Calculated properties

| crystal | symmetry | case | functional | N(E) within ~0.4 eV of E_F [states/eV per atom] |
|---|---|---|---|---|
| intermetallic TaNb6In | Pm-3 | - | PBEsol | 0.953 |
| KAg3Cl6 | Cmmm | - | HLE17 | 0.414 |
| lanthanum gold copper silicide La2AuCu4Si3 | C222 | Ge_Si center (5-fold site), substitution level 1/9 | HSE06 | 0.318 |
| Pd3Se2 | R3 | P substituting for Se, 1 in 14 | r2SCAN | 0.400 |
| Sc5Si2Sb | Fmmm | Ta_Sc center (4-fold site), substitution level 1/20 | PBEsol | 1.169 |
| intermetallic ScZr2Fe | P4mm | - | HSE06 | 0.540 |
| intermetallic Sr2Au4AgSn3 | P-4m2 | - | r2SCAN+SOC | 0.361 |
| yttrium cobalt germanide YCo2Ge2 | Cmme | Zn_Co center (5-fold site), substitution level 1/12 | HSE06 | 0.394 |
| intermetallic Ir6InAl | P4/mmm | - | PBEsol | 0.954 |
| A15 Nb3Pt | - | - | optB86b-vdW | 1.121 |
| W3Mo5 | Im-3m | neutral Mo vacancy (next to 2 Mo and 6 W), 32-atom cell | r2SCAN | 0.501 |
| intermetallic Ti2TaNbAl12 | P4/mmm | Hg_Al center (next to 8 Al and 4 Nb), 2.08% Hg substitution | r2SCAN | 0.309 |